Computed values

Tricarbonyl(2,3-dimethylbutadiene)ruthenium adsorbed on a full inhibitor layer of 3-hexyne (bound by hexyne → C6H9* + ½ H2; 2.8 per nm²), less one molecule per cell, on clean TiN(100) (cell footprint 1.78 nm², gas pressure set to 10 Pa) was studied in transition-state theory on r2SCAN+rVV10 (remark: not checked against measurements; its electronic state is in doubt; the adsorbed precursor has a lower state, perhaps behind a barrier; with estimated vibrations), where its log10 θ_mol,eq (fractional, non-reactive) at 250 °C equals -7.1.